First-principles data

HSE06 hybrid DFT run on Ba2La2CoTe2O12 (R-3), neutral F interstitial, 38-atom cell finished: theoretical gap between filled and empty levels = 1.014 eV, net spin moment of the cell = 7 μB, largest spin moment on one atom = 3.127 μB
DFT (PBEsol) run on calcia (CaO), Ge-on-O substitution, 6.25% Ge doping finished: theoretical gap between filled and empty levels = 0.000 eV
DFT-LDA run on InAl₅Sb₆ (#6), Sn-on-Al substitution (site 3 of 5), on 1 of 10 sublattice sites finished: theoretical gap between filled and empty levels = 0.000 eV
vdW-DF3-opt2 run on ScAgSnS₄ (#74) finished: theoretical gap between filled and empty levels = 0.029 eV
DD-PBE0 run on NaSr₄B₃N₆ (#229), neutral native B interstitial, 28-atom simulation cell finished: theoretical gap between filled and empty levels = 2.229 eV, net spin moment of the cell = 1 μB, largest spin moment on one atom = 0.089 μB
DFT-LDA run on Ru₃Sn₇ (#229) finished: theoretical gap between filled and empty levels = 0.000 eV
DFT (PBEsol) run on Cd3O2S (Cc), Au substituting for Cd (next to 3 O), 1 in 18 finished: theoretical gap between filled and empty levels = 0.000 eV
HSE06 hybrid DFT run on Al₂BiSbO₈ (#65), neutral Sb on the Al site, 24-atom simulation cell finished: theoretical gap between filled and empty levels = 0.000 eV
HSE06 hybrid DFT run on sulphotsumoite (Bi₃Te₂S), vanadium-on-Bi substitution (next to 3 S), on 1 of 18 sublattice sites finished: theoretical gap between filled and empty levels = 0.125 eV, net spin moment of the cell = 2 μB, largest spin moment on one atom = 1.931 μB
LC-ωPBE run on Pb₂Sn₂SSe₃ (#99), Bi-on-Se substitution (site 2 of 3), on 1 of 12 sublattice sites (remark: doubtful) finished: theoretical gap between filled and empty levels = 0.000 eV, net spin moment of the cell = 0.000 μB, largest spin moment on one atom = 0.000 μB
r2SCAN+D3(BJ) run on 2H-molybdenum diselenide, Y-on-Mo substitution, on 1 of 8 sublattice sites (remark: doubtful: the moment doesn't fit the electron count, so bands are partly filled on this k-mesh) finished: theoretical gap between filled and empty levels = 0.000 eV
GW (G₀W₀@HSE06) run on CaV2O5 (P21/m) finished: theoretical gap between filled and empty levels = 3.995 eV
DD-r2SCANH run on gallium(II) sulfide (GaS) (#166), Cr-on-S substitution, 25% Cr doping finished: theoretical gap between filled and empty levels = 0.000 eV
HISS run on Ba₃La₄O₉ (#146), P-on-O substitution (site 3 of 3), on 1 of 18 sublattice sites finished: theoretical gap between filled and empty levels = 1.629 eV, net spin moment of the cell = 1 μB, largest spin moment on one atom = 0.646 μB
HSE06 hybrid DFT run on KHgC₂N₂I (#63), Ga-on-Hg substitution, on 1 of 6 sublattice sites finished: theoretical gap between filled and empty levels = 0.000 eV
r2SCAN meta-GGA run on InGa₅P₃As₃ (#25), neutral P monovacancy (next to 3 Ga and 1 In), 24-atom simulation cell finished: theoretical gap between filled and empty levels = 0.000 eV